DFT results

GGA-PBE predicts that a (001)-oriented surface of Hf-Au compound Hf2Au [I4/mmm] (d_slab = 11.7 Å) has a surface energy of 2.74 J m-2.